DFT results

Calculations on a Ga atom (bonded to 5 O at 1.86 to 1.98 Å) in a-InGaZnO<sub>4</sub> cooled at a rate of 270 × 10¹² K/s (defect-free quenched configuration #5) with LAK on r²SCAN geometries (remark: such values missed their lab check; a learned potential made the glass) yield a ⁷¹Ga quadrupolar coupling constant C_Q of -11.1 MHz.